Calculated properties

| Formula | Space group | System | Theory | Result |
|---|---|---|---|---|
| MgZnO2 | R-3m | (10-10) surface, 5.3 Å film | RPBE+D3 | CBM depth below vacuum 3.58 eV |
| CV$_{2}$ | - | (10$\bar{1}$0) slab, about 10 Å thick, with W for the outermost V | PBE | work function φ 4.01 eV |